crystal; space group; case; method; remark; vacuum work function [eV]; lab value
Ta₂BP; P6₃/mmc; (112̄0)-oriented surface, slab thickness = 8.3 Å; r2SCAN meta-GGA; -; 4.26; -
TaTi₂Sn₂Se₁₀; C2/m; freestanding sheet, thickness 1 layer; r²SCAN+D3(BJ)-ATM; -; 5.52; -
UReB4; Cmmm; (010) surface, 4.6 Å film; rVV10+SOC; -; 3.58; -
KOsOCl₄; -; freestanding sheet; DFT (PBEsol); -; 6.64; -
V₄MoIr₅; P4/mmm; (110)-oriented surface, slab thickness = 5.8 Å; HSE06 hybrid DFT; -; 4.87; -
Ti4WRu3; P4/mmm; (110) surface, 4.3 Å film; DFT (PBEsol); -; 4.22; -
Ti (titanium); R3̄m; (112̄0)-oriented surface, slab thickness = 5.8 Å; MS1; -; 3.23; Ti (hcp, P63/mmc): work function = 4.33 eV
Co₂NiGa₃; P4/mmm; (110)-oriented surface, slab thickness = 7.9 Å; HSE06 hybrid DFT; doubtful; 4.56; -
Au₂Al; -; (001) slab, around 11 Å in thickness; optPBE-vdW; -; 4.79; -
TaRu₂Fe; Fm3̄m; (110)-oriented surface, slab thickness = 6.5 Å; vdW-DF2; -; 4.98; -
VMo₄; C2/m; (001)-oriented surface, slab thickness = 5.3 Å; r²SCAN+SOC; -; 3.78; -
Ag5In4; P-1; (001) surface, 8.8 Å film; optPBE-vdW; -; 4.28; -
Hf₂TaSe₆; -; freestanding sheet; DFT-LDA; -; 5.15; -
Ba4CaAg; P4/mmm; (110) surface, 8.7 Å film; DFT (PBEsol); -; 2.37; -
Ba₂TaAs₃; -; (100) slab, ~13 Å thick, indexed on the ordered crystal's axes; BLYP; -; 2.02; -
BaRuZnP; -; (100) slab, thickness ≈ 8 Å, indices referred to the ordered cell, Fe substituted for the outermost Ru; r2SCAN meta-GGA; doubtful; 2.38; -
WMoPt₄; -; (110) slab, t ≈ 8 Å, outermost Mo atoms replaced with Fe; DFT (PBEsol); -; 5.15; -
Cr₅Al; P4/mmm; (110)-oriented surface, slab thickness = 8.1 Å; r2SCAN meta-GGA; doubtful; 4.72; -
V₂PdAgS₄; P3̄m1; (112̄0)-oriented surface, slab thickness = 4.7 Å; DFT (PBEsol); -; 4.85; -
TaMo; P4/nmm; (100)-oriented surface, slab thickness = 6.4 Å; HSE12s; -; 3.86; -
HfRhAs; Pnma; (001)-oriented surface, slab thickness = 11.3 Å; r2SCAN meta-GGA; -; 3.99; -
Y₃Co₂Ni; P4/mmm; (110)-oriented surface, slab thickness = 7.0 Å; DFT (PBEsol); -; 3.56; -
FeCoPt; I4mm; (110)-oriented surface, slab thickness = 3.8 Å; HSE06 hybrid DFT; doubtful: the cells may be in different spin or electronic states, so their differences needn't come from the stated change; 4.56; -
La5AgIn4; P4/mmm; (110) surface, 10.4 Å film; DFT (PBEsol); -; 2.88; -